compound  theory  length of the newly formed In–O bond in the first product [Å]  In-O Mayer BO (bond formed, product 1)  Hirshfeld charge q(In) in the first product [e]  H–F internuclear separation for the new bond in the second-listed product [Å]  H–F Mayer bond order in the second product (new bond)
gas-phase proton-transfer reaction In(OH)F2 + H2O → In(OH)2F + HF  ωB97X-D3(BJ)  1.96  1.08  0.88  0.93  0.97